Crystal, System, Functional, Remark, "ΔΔE_TS (covered − clean, each vs. gas phase) [eV]"
the reaction Ru(MeCp)2* + O* → Ru(MeCp)* + cyclo[C(CH3)(O)CHCHCHCH]* on Ru(0001) precovered with 7.5 O per nm², 1.59 nm² cell, RPBE//rev-vdW-DF2, "only an estimate, as no saddle converged; the clean surface's cell may differ in width; the clean surface's value is doubtful; it binds differently on the clean surface", 2.71
surface reaction Mo((CH3)3CN)2(N(CH3)2)2* -> Mo((CH3)3CN)2(CH3NCH2)(N(CH3)2)* + H* on CH3/Mo(321) at 5.4 CH3 per nm², simulation cell of 1.67 nm² in the surface plane, rev-vdW-DF2, "this method missed its lab check on clean surfaces' barriers; the barrier may be far too high, as the path may not begin at the reactant's lowest pose; the layer rearranges into a higher form than its reference, and a lower one may exist; the search may have missed a lower arrangement of the layer; the clean surface's value is doubtful", 3.57
the reaction HCOOH* → COOH* + H* on Rh(211) precovered with 9.4 CO per nm², 1.07 nm² cell, RPBE//rev-vdW-DF2, "the barrier may be too high, as the path starts above the reactants' lowest state", 1.70